Calculated properties

At the DFT-r2SCAN level, the (0001) face of strontium chromium nitride (Sr3CrN3) (P63/m) (treated as non-magnetic) shows a surface energy of 0.7 J/m².
At the DFT-r2SCAN level, Hf2TlC MAX phase (face: (0 0 1), rich: Tl) shows a surface energy of the lowest termination of (001) at the Tl-rich limit of 1.06 J/m² and a work function of the lowest termination of (001) at the Tl-rich limit of 4.33 eV.
According to DFT-r2SCAN, Mg12Cd4Te15S(11-23) (R3m) has a surface energy of 0.5 J/m².
According to r²SCANh, SnGeNb2(PO4)6 (R3) has a formation energy of -2.4 eV per atom.
At the DFT-r2SCAN level, titanium gallium oxide (Ti6Ga2O) (Fm-3m) shows a density of 5.55 g/cm³, an energy above competing phases of 27 meV/atom and a cohesive energy of 5.02 eV/atom.
According to DFT-r2SCAN, Co17Ni12 (I-43m) has a volume of 11 Å³ per atom.
According to r²SCAN+rVV10, Sm2O2Te (I4/mmm) has a formation energy of -3.3 eV per atom.
According to DFT-r2SCAN, LiEr3Ir2 (P-3m1) has a volume of 20 Å³ per atom.